| Crystal | Symmetry | Case | Method | Total magnetization of the cell [Bohr magnetons] | Maximum spin magnetic moment on a single atom [Bohr magnetons] |
|---|---|---|---|---|---|
| cuprous chromite (CuCrO₂) | C2/m, No. 12 | neutral point defect Hᵢ, 32 atoms/cell | PBEsol | 1 | 2.683 |